DFT results

DFT-PBE run on AgAuF8 (C2/m) finished: highest magnetic moment on any atom = 0.60 μ_B, Js = 0.13 T
r²SCAN+rVV10 run on ScAcS3 (Pnma) finished: theoretical smallest direct gap = 2.14 eV